First-principles data

In5GaP6 [C222] / r²SCAN (remark: without LO-TO splitting) / maximum zone-center phonon frequency (no LO-TO splitting): 348 cm-1
HP-bismuth oxide [P31c], (10-10) plane strained biaxially by -0.8% / r²SCAN (remark: without LO-TO splitting) / maximum zone-center phonon frequency (no LO-TO splitting): 566 cm-1
InGa2AlAs4 [Pmm2], (100) plane strained biaxially by +2.4% / SevenNet-0 (machine-learned potential) (remark: without LO-TO splitting) / maximum zone-center phonon frequency (no LO-TO splitting): 313 cm-1
CoI3 [R-3], under an applied pressure of 3 GPa / r2SCAN+rVV10 (remark: without LO-TO splitting) / maximum zone-center phonon frequency (no LO-TO splitting): 257 cm-1
CdHg5Te6 [P3m1], under uniaxial strain of +0.8% in the [0001] direction / r²SCAN (remark: without LO-TO splitting) / maximum zone-center phonon frequency (no LO-TO splitting): 145 cm-1
CsCd2 [Imma] / PET-OMat-S (machine-learned potential) (remark: without LO-TO splitting) / maximum zone-center phonon frequency (no LO-TO splitting): 77 cm-1
SrZnSeO5 [C2/c] / PET-OMat-S (machine-learned potential) (remark: without LO-TO splitting) / maximum zone-center phonon frequency (no LO-TO splitting): 662 cm-1
AlBP2 [P-4m2], (001) plane strained biaxially by +1% / GGA-PBEsol (remark: without LO-TO splitting) / maximum zone-center phonon frequency (no LO-TO splitting): 657 cm-1